Computed values

gas-phase DI process e⁻ + TiCl₂(OH)₂ → 2e⁻ + TiCl₂(OH)⁺ + OH by r2SCAN-D4//ωB97X-D3(BJ) (remark: not checked against measurements) => 0 K thermochemical threshold energy 12.80 eV
Si4O5N2 on Si(001), Si dangling bond (backed by three Si, a model of the Pb1 centre) with added Cl near the interface, 1.1 Å into the Si from interface 2 by r2SCAN (remark: one site in one model; the site was built around H, so may be tight; a lower structure may be missing; not checked against measurements) => binding energy Eb referenced to an isolated Cl atom, positive for a bound state, with the defect charge unchanged at 0 2.70 eV, Cl binding energy with respect to the isolated atom, Fermi energy at the valence-band edge of Si (positive if binding is favourable) 2.70 eV, Cl binding energy with respect to the isolated atom, Fermi energy at the centre of the Si band gap (positive if binding is favourable) 2.70 eV, binding energy Eb with respect to a free Cl atom (EF at the Si CBM, Eb > 0 if bound) 2.70 eV
gas-phase protolysis RhCp(CO)2 + HCOOH → Rh(HCOO)(CO)2 + CpH by ωB97X-D3(BJ) => length of the reacting Rh–C bond in the first reactant 2.23 angstrom, Mayer bond index for the Rh-C bond that reacts in the first reactant 1.68, Hirshfeld charge of Rh in the first reactant 0.21 e, length of the reacting H–O bond in the second reactant 0.97 angstrom, Mayer's bond order for the reacting hydrogen-oxygen bond in the second-listed reactant 0.95
β-Si3N4(0001) with 6.0 NH2 and 6.0 NH per nm², reaction N-H* + SiH2(NHtBu)2 → N-SiH2(NHtBu)* + tBuNH2 (first ligand exchange), 1.50 nm² cell by transition-state theory on rev-vdW-DF2//r2SCAN+rVV10 (remark: r2SCAN+rVV10 missed its lab check on barriers) => log10 of the rate constant in s⁻¹ from the adsorbed state at 100 °C -5.2, log10 of the rate constant in s⁻¹ from the adsorbed state at 200 °C -1.5, log10 of the rate constant in s⁻¹ from the adsorbed state at 300 °C 0.9, log10 of the rate constant in s⁻¹ from the adsorbed state at 400 °C 2.6
amorphous HfO₂ sandwiched between two W(110) electrodes, W atom (bonded to 1 O at 2.18 Å and 8 W at 2.66 to 3.21 Å; in the electrode's outer plane) in a stack by r2SCAN ΔSCF (remark: atoms' shifts narrowly missed their lab check; one small model of the interface; the stack has a lower, rebuilt form) => W 4f7/2 BE (vs. EF, calibrated to one measured line) 31.29 eV, W 4f BE shift vs. the electrode-interior average 0.20 eV
oxygen vacancy (V_O) in amorphous indium zinc oxide with In:Zn = 5:1, model 2 (174 atoms/cell) by r2SCAN (remark: a learned potential made the glass; not checked against measurements; the RPA puts such levels lower in energy) => thermodynamic (+2/0) level measured downwards from the conduction band minimum, with the site optimized separately for each charge state -0.59 eV
AlN (wurtzite), In content 12.5% and Gd content 12.5% of cation sites, 0 GPa, Al₃₆In₆Gd₆N₄₈ quasirandom supercell, single configuration by HSE06 (remark: not checked against measurements) => cell length a 3.249 angstrom, cell parameter c 5.162 angstrom
bare W(110), dichlorobis(cyclopentadienyl)hafnium adsorbed on a full inhibitor layer of (dimethylamino)trimethylsilane (bound by SiMe3(NMe2) → SiC5H14N* + ½ H2; 2.0 per nm²), 1.48 nm² cell, gas at 10 Pa by transition-state theory on r2SCAN+rVV10 (remark: not checked against measurements; with estimated vibrations) => log10 of the equilibrium site occupancy (fraction of sites) by the intact molecule at 250 °C, neglecting reactions -9.2